- the reaction Si(CH3)2(OH)* → Si(CH3)2* + OH* on Ru(0001): harmonic transition-state theory on r2SCAN+rVV10//rev-vdW-DF2 (remark: the same calculation in rev-vdW-DF2 missed its lab check on barriers) log10 of the forward rate constant in s⁻¹ (200 °C) 4.8, log10 of the forward rate constant in s⁻¹ (300 °C) 6.2, log10 of the forward rate constant in s⁻¹ (400 °C) 7.2, log10 of the backward rate constant in s⁻¹ (300 °C, per site at unit coverages) 8.5
- methyl-terminated OSG (SiCOH) with Me/Si ≈ 0.67 (Si₂₇C₁₈O₄₅H₅₄ cell), reaction Si-CH3 + HCl → Si-Cl + CH4 of one molecule with one Si-CH3 bond, at one 1.84 Å bond picked as typical, with the attacked Si bonded to 3 O and 1 C, and the leaving C to 3 H and 1 Si at angles of 111°, 111° and 111° to the bond: r2SCAN+rVV10 (remark: this method missed its lab check on reaction energies; the glass is a bond-switching model) free energy of reaction (each gas at 1 bar, with the by-product removed to the gas, 25 °C) -0.98 eV, free energy of reaction (each gas at 1 bar, with the by-product removed to the gas, 400 °C) -0.94 eV, free energy of reaction (each gas at 1 bar, with the by-product removed to the gas, 900 °C) -0.86 eV
- loss of one H atom from adsorbed C₂H₄ to the Ir(111) surface, leaving CH₂CH* and H*, at a carbon precoverage of 3.9 atoms per nm², 1.03 nm² cell: harmonic transition-state theory on r2SCAN+rVV10//rev-vdW-DF2 (remark: the same calculation in rev-vdW-DF2 missed its lab check on clean surfaces' barriers; the layer rearranges into a lower form than its reference; the search may have missed a lower arrangement of the layer) log10 of the backward rate constant in s⁻¹ (300 °C, per site at unit coverages) 9.6
- CH₂CCCHCHCH_ads on rhodium (211): rev-vdW-DF2 (remark: this method missed its lab check) formation energy (against CH4(g) and H2(g)) 5.11 eV
- α-cristobalite SiO2(101) with 4.9 single silanols per nm², reaction O-HfCl3* + H2O2 → O-HfCl2(OOH)* + HCl (co-reactant's ligand exchange; following O-H* + HfCl4 → O-HfCl3* + HCl; the grafted Hf is bonded to one O and one OH of the surface), 1.63 nm² cell: transition-state theory on r2SCAN+rVV10 (remark: this method missed its lab check on barriers; the products lie above the transition state) log10 of the rate constant of crossing the barrier in s⁻¹ (from the adsorbed state, 400 °C) 5.8
- amorphous HfO2 with 6.7 OH per nm², (cyclopentadienyl)tris(dimethylamido)hafnium adsorbed on a full inhibitor layer of pivalic acid (bound by tBuCOOH + OH* → C5H9O2* + H2O; 3.3 per nm²), less one molecule per cell,, 1.19 nm² cell: transition-state theory on HSE06-D3(BJ)//r2SCAN+rVV10 (remark: not checked against measurements; one patch of a glass that a learned potential made; with estimated vibrations) Arrhenius activation energy of molecular desorption (250 °C) 1.05 eV, log10 of the rate constant of molecular desorption in s⁻¹ (150 °C) 6.6, log10 of the rate constant of molecular desorption in s⁻¹ (250 °C) 9.0, log10 of the rate constant of molecular desorption in s⁻¹ (350 °C) 10.6
- *TaCl₅ + *SiI₃ → *TaCl₄ + *SiClI₃ on Si-terminated TaSi₂(101̄2): optB88-vdW//rev-vdW-DF2 (remark: this method puts whole depositions too far uphill) reaction energy (each species adsorbed separately) 0.95 eV
- CH₃CH(CH₃)NH adspecies on the Si termination of NiSi₂(111): RPBE//rev-vdW-DF2 (remark: the same calculation in rev-vdW-DF2 missed its lab check) formation energy (against CH4(g), NH3(g) and H2(g)) 2.16 eV
- reaction CoCp(CO)2* → Co(cyclo[CCHCHCHCH])(CO)2* + H* on Co/Si-terminated CoSi(100): harmonic transition-state theory on rev-vdW-DF2 (remark: this method missed its lab check on barriers) log10 of the forward rate constant in s⁻¹ (200 °C) 12.7, log10 of the forward rate constant in s⁻¹ (300 °C) 12.7, log10 of the forward rate constant in s⁻¹ (400 °C) 12.7, log10 of the backward rate constant in s⁻¹ (300 °C, per site at unit coverages) 10.1, log10 of the reaction probability per collision from the gas (300 °C) 0.0
- solid Tl(Me)3, molecular crystal, space group P-1: PBE0-D4//rev-vdW-DF2 (remark: the same calculation in rev-vdW-DF2 missed its lab check on differences between like compounds) static sublimation energy (no vibrations) 66.8 kJ/mol, sublimation enthalpy at 298 K 59.5 kJ/mol, D4 dispersion part of the static sublimation energy 57.2 kJ/mol
- diamond cubic Si (Fd-3m), Sc on Si's site, charge 0, spin 1/2, about Cs symmetry, nucleus: Si with 4 Si at 2.32 to 2.36 Å, 2.32 Å from the atom with the most spin, mean of 2 alike: r2SCAN on HSE06 geometries (remark: sensitive to the k-mesh; rough, as it's sensitive to the k-mesh; the isotropic part lacks core polarization) isotropic ²⁹Si hyperfine coupling a 0.10 MHz, axial ²⁹Si hyperfine coupling b (A∥ = a + 2b) -2.74 MHz
- the aqueous cleavage of the Si-O bond of SiF3-OSi(OH)2F (a cluster model of SiO2) by HF2⁻, 3 further explicit waters, etchant at 1 mol/L, associative path: r2SCAN-D4/SMD//B3LYP-D4 (remark: this method missed its lab check) Gibbs energy of the reactant complex relative to the separated reactants (25 °C) -11.9 kJ/mol, Gibbs energy of the first transition state relative to the separated reactants (Si-F forms and H transfer, 25 °C) -4.4 kJ/mol, Gibbs energy of the first intermediate relative to the separated reactants (adduct, 25 °C) -46.2 kJ/mol, Gibbs energy of the second transition state relative to the separated reactants (Si-F forms and H transfer, 25 °C) -23.5 kJ/mol, Gibbs energy of the second intermediate relative to the separated reactants (adduct, 25 °C) -50.5 kJ/mol, Gibbs energy of the third intermediate relative to the separated reactants (adduct, 25 °C) -57.5 kJ/mol
- one HF molecule on free-standing graphene with a divacancy, in its physisorption well: r2SCAN+rVV10 (remark: the molecule can also react with the sheet) largest displacement of an atom of the sheet 0.01 Å, net spin moment 0.00 μB
- H2Se adsorbed on bare anatase TiO2(101), coverage 0.86 per nm², intact: RPBE-D3//r2SCAN+rVV10 (remark: not checked against measurements) adsorption energy (negative if bound) -0.59 eV
- loss of one H atom from adsorbed CH₃CH(CH₃)NCHCNC(CH₂)CH₂ to the Ni(111) surface, leaving CH₃CH(CH₂)NCHCNC(CH₂)CH₂* and H*: optB88-vdW//rev-vdW-DF2 (remark: the same calculation in rev-vdW-DF2 missed its lab check) activation barrier from the adsorbed reactant 0.89 eV
- gaseous TeMe2, name: dimethyltellurium: CCSD(T)//ωB97X-D3(BJ) (remark: not checked against measurements; the ion is at best metastable) adiabatic electron affinity -0.44 eV, anion vertical detachment energy 0.29 eV
- subsurface interstitial O under the Si-terminated Mo3Si(110) surface, 1.5 O atoms/nm², most stable site 2.15 to 4.3 Å deep: r2SCAN+rVV10 on rescaled rev-vdW-DF2 geometries (remark: the same calculation in rev-vdW-DF2 missed its lab check on pure metals) absorption energy (O taken from gaseous H2O minus H2, negative if exothermic) 2.50 eV, energy relative to O on the surface 3.14 eV
- H at an interstitial site in amorphous In-Ga-Zn oxide (In:Ga:Zn = 4:1:1 at. ratio), 174-atom sample no. 2: DD-PBE0 + transition-state theory with r2SCAN prefactors (remark: a learned potential made the glass; the activation energy is too high, to judge by measurements) activation energy of the defect's diffusivity (charge +1, 100 to 400 °C) 1.22 eV, log10 of the diffusivity's Arrhenius prefactor in cm²/s (charge +1, 100 to 400 °C) -1.9
- TaN (Fm-3m), randomly placed O atoms on N sites, 5.8 per 100 lattice sites, or 12% of the N sites: PBEsol (remark: the perfect host distorts too; many defects may have changed form on relaxing; a cell changed shape, which a film might not allow; not fully relaxed) density of states at the Fermi level 0.31 states/(eV atom)
- the reaction CH3C(CH)NC* → CH3CCH* + CN* on Ni/Si-terminated NiSi(111): harmonic transition-state theory on RPBE//rev-vdW-DF2 (remark: the surface itself rearranges) log10 of the forward rate constant in s⁻¹ (200 °C) 6.6, log10 of the forward rate constant in s⁻¹ (300 °C) 7.8, log10 of the forward rate constant in s⁻¹ (400 °C) 8.7
- BaPdSi (P213), r2SCAN structure: HSE06 + Boltzmann transport with a constant relaxation time (remark: the same calculation in r2SCAN missed its lab check on Hall coefficients for a constant mean free path) ordinary weak-field Hall coefficient at 295 K (negative if electron-like) 13.0 ×10⁻¹⁰ m³/C
- Ge (Fd3̄m, No. 227), Ga substituting for Ge at the 30° Shockley partial, Burgers vector 1/6⟨112⟩, line along ⟨110⟩, glide plane (111), core structure: glide set, with its core atoms paired along the line, one defect per 16.1 Å of line: r²SCAN (remark: this method missed its lab check in Si) binding energy to the dislocation (positive if they attract, charge -1) 0.16 eV
- gas-phase EI fragmentation B₂(OH)₄ + e⁻ → [HOB(OH)B(O)OH]⁺ (rearrangement ion) + H + 2e⁻, parent molecule: tetrahydroxydiboron: B2GP-PLYP-D3(BJ)//ωB97X-D3(BJ) (remark: not checked against measurements) thermochemical threshold energy at 0 K 9.34 eV
- perovskite SrTiO3 with 1 La for Sr and 1 Na for Sr in 4 formula units, lowest arrangement found, stress-free, space group P1, pseudocubic axes a ≤ b ≤ c, single domain at 0 K and fixed strain: r2SCAN+rVV10 with PBEsol's Born charges and ε∞ (remark: this method missed its lab check; a very soft mode makes the permittivity uncertain along one axis; functionals disagree over twofold along one direction; functionals disagree on how polar it is; the soft mode is very sensitive to the pseudopotentials; the cell is polar, so this may be a frozen ferroelectric's response; its symmetry isn't settled; omits the quantum motion that keeps real SrTiO3 non-polar) lowest principal static permittivity 227, middle principal static permittivity 431, highest principal static permittivity 2130
- 4H-SiC, Os_Si center, in its lowest form at each charge: HSE06 (remark: not checked against measurements) change in formation energy at a hydrostatic volume change of -1.5% (charge 0) 135 meV, change in formation energy at a hydrostatic volume change of +1.5% (charge 0) -129 meV, change in formation energy at -2% biaxial strain in the (001) plane (charge 0) 316 meV, change in formation energy at +2% biaxial strain in the (001) plane (charge 0) -300 meV, change in formation energy at -1% strain under uniaxial stress along [100] in the most favourable orientation (charge 0) 60 meV, change in formation energy at +1% strain under uniaxial stress along [100] in the most favourable orientation (charge 0) -62 meV
- gaseous IrCp(NCMe), name: (acetonitrile)(cyclopentadienyl)iridium: ωB97X-D3(BJ) Hirshfeld charge on the Ir atom -0.05 e, Hirshfeld charge on the cyclopentadienyl ligand -0.10 e, Hirshfeld charge on the acetonitrile ligand 0.15 e, Hirshfeld spin population on the Ir atom 1.46, Hirshfeld spin population on the cyclopentadienyl ligand 0.36, Hirshfeld spin population on the acetonitrile ligand 0.18
- 12.5% Si-substituted polar orthorhombic ZrO₂ (Pca21) with layer-by-layer dopant filling of adjacent cation planes normal to a, stress-free, Zr28Si4O64 cell, single domain, axis 1 the long one and 3 along the polarization as counted from fluorite: r2SCAN+rVV10 (remark: not checked against measurements; functionals disagree widely) piezoelectric constant d33 -3.2 pm/V, piezoelectric constant d33,f of a clamped film (along c) -4.21 pm/V
- P-doped wurtzite AlN (4.17% anion substitution), stress-free, Al48P2N46 cell: r2SCAN+rVV10 (remark: not checked against measurements) lattice constant a 3.136 Å, lattice constant c 5.018 Å
- gaseous ZnCl(OAc), name: (acetato)chlorozinc: ωB97X-D3(BJ) Hirshfeld charge on the Zn atom 0.61 e, Hirshfeld charge on the Cl atom -0.31 e, Hirshfeld charge on the acetato ligand -0.30 e
- a parallel bilayer of SnS2 on ZrS2 in AbC BcA stacking, sites lettered from the bottom, anions in capitals, strained to a common lattice: optB86b-vdW (remark: not checked against measurements) electrostatic potential step (vacuum above minus below) -65.4 mV, interlayer shear mode of rigid layers 14.8 cm-1, interlayer breathing mode of rigid layers 35.8 cm-1
- antiparallel bilayer of BN sliding from Ab Ba to Ab Cb stacking, sites lettered from the bottom, anions in capitals: rev-vdW-DF2 (remark: not checked against measurements) lattice constant (fixed at the lone layer's) 2.509 Å
- GaN, Nb_Ga center, charge +2: r²SCAN (remark: such values missed their lab check, which had only other elements) initial-state Ga 2p binding-energy shift from the perfect crystal (mean over 3 atoms 3.2 Å from the defect's centre) 0.94 eV, initial-state Ga 2p binding-energy shift from the perfect crystal (mean over 9 atoms 3.3 Å from the defect's centre) 0.94 eV